Formula	Case	Theory	Remark	Result
amorphous InGaZnO4 of low density (5.53 g/cm³)	O atom (neighbours Ga at 1.83 Å (which has 4 O), In at 2.19 Å (6 O), In at 2.21 Å (6 O)), defect-free, quenched sample 3, rearranged to a lower form, 1 eV broadening, energy scale calibrated to ZnO's measured peak	r2SCAN with a full core hole	not checked against measurements; a learned potential made the glass	X-ray absorption cross-section σ at O K-edge peak 1 of 2 1.14 Mb; σ_abs at O K-edge peak 2 of 2 0.78 Mb
clean Cu(111)	surface Cu atom (bonded to 9 Cu, and to N of the adsorbate; 0.3 Å above the adsorbate-free surface's top heavy atom) beside intact adsorbed SiMe3(NMe2), coverage = 1.14/nm2	r2SCAN ΔSCF on r2SCAN+rVV10 geometries	its lab check passed, but had no case like this	Cu 2p3/2 binding energy (referenced to the Fermi level, calibrated to one measured line) 932.38 eV; binding energy offset of the copper 2p3/2 photoemission peak from the substrate's own peak -0.42 eV; initial-state part of BE(Cu 2p3/2) − BE(substrate Cu 2p3/2) -0.45 eV; final-state term of ΔEB(Cu 2p3/2) relative to the substrate peak 0.03 eV
CaTiO₃ perovskite with 2 H_i and 1 V_Ca per 8 f.u.	most favorable arrangement found, P1 symmetry, no external stress	GGA-PBEsol	not checked against measurements	softest optical mode frequency at Γ (41 atoms per cell, LO-TO splitting not included) 85 cm^-1; highest Γ-point optical phonon frequency (41-atom cell, without LO-TO splitting) 3568 cm^-1
AlHF adsorbed on Mo(110)	-	rev-vdW-DF2	some starts fell apart, so it may be short-lived	smallest bond length between Al of the adsorbate and Mo of the surface 2.59 Å; smallest bond length between H of the adsorbate and Mo of the surface 1.81 Å; length of the Al–F bond in the adsorbed state 1.66 Å; length of the Al–H bond in the adsorbed state 1.89 Å
adlayer of tmm on Ru(10-15)	1.35 nm² cell, tmm: trimethylenemethane	r2SCAN+rVV10//rev-vdW-DF2	a forced packing, past saturation; may be too high, as it was run without spin	average formation energy per adsorbate with respect to CH₄ and H₂ gases, 4.4 adsorbates/nm² 3.31 eV
defect complex of W_In and H near the interface of amorphous HfO₂ on amorphous In₃GaZn₂O₈	6.6 Å deep in a-In₃GaZn₂O₈, measured from interface 1	r²SCAN	one site in one model; this method missed its lab check	O–H bond length in charge state +4 0.970 Å; harmonic-approximation O-H stretch wavenumber ν̃ at q = +4 3686 cm^-1; anharmonic ν(O-H), q = +4 3505 cm^-1; harmonic ν(O-D) at q = +4 2683 cm^-1; ν_anh(O-D), charge +4 2587 cm^-1
amorphous indium gallium zinc oxide with an atomic ratio of In:Ga:Zn = 1:2:1	Zn atom (bonded to 4 O; 3.56 Å from the defect) at interstitial H (charge -1; as H on metal; nearest metals In at 1.8 Å, Ga at 2.2 Å, Ga at 2.7 Å, Zn at 3.1 Å and In at 3.1 Å)	HSE06 on r2SCAN geometries	such values missed their lab check; a learned potential made the glass; usually not the lowest form at this charge	⁶⁷Zn quadrupole coupling constant (C_Q) -14.9 MHz
amorphous HfO₂ film surface with an areal OH density of 6.7/nm²	tetrakis(dimethylamido)hafnium adsorbed on a full inhibitor layer of methoxytrimethylsilane (bound by SiMe3(OMe) + H* → SiC3H9* + CH4O; 2.5 per nm²), at a gas pressure of 10 Pa, in a 1.19 nm² simulation cell	transition-state theory on optB88-vdW//r2SCAN+rVV10	not checked against measurements; one patch of a glass that a learned potential made; with estimated vibrations	log₁₀ of the equilibrium fractional surface coverage of the undissociated molecule at 250 °C, reactions excluded -4.9
reaction Mo((CH3)3CN)(N(CH3)2)* → Mo(N(CH3)2)* + (CH3)3CN* on Si-terminated tetragonal MoSi2(112)	-	rev-vdW-DF2	this method missed its lab check; an earlier saddle may be higher; the saddle is mainly another motion than the bond's breaking	energy barrier for the surface reaction from the adsorbed initial state 1.37 eV
amorphous SiO2 with 4.1 OH per nm²	band of the antisymmetric deformation of CH3 bonded to N (mixed with the antisymmetric deformation of CH3 bonded to C; scissor of CH2 bonded to C and N; 6 modes per cell) at the reacting site after the step O-H* + Hf(NEtMe)4 → O-Hf(NEtMe)3* + HNEtMe, 1.5 nm² cell	r2SCAN+rVV10	such values missed their lab check in r2SCAN+rVV10; one small patch, and a learned potential made the glass; the product may have lower forms	harmonic vibrational frequency (intensity-weighted average) 1469 cm^-1; harmonic wavenumber with deuterium substituted for hydrogen 1052 cm^-1
Si-I	substitutional manganese, total magnetic moment 3 μB for q = 0 and 4 μB for q = -1	DD-r2SCAN	may be a broken-symmetry spin state; such barriers missed their lab check, and real ones can be far lower	Marcus barrier for conduction-band electron capture by the 0 charge state 0.42 eV; activation barrier for capture of a hole at charge -1, Marcus model 0.74 eV
the reaction Rh(CH2CHCH2)2* + H* → Rh(CH2CHCH2)* + CH3CHCH2* on Rh(211)	-	RPBE//rev-vdW-DF2	the saddle is only one stage's, and another may be higher; DFT didn't follow the whole path; an earlier saddle may be higher	ETS − EIS, with the reactants adsorbed separately as the initial state 0.72 eV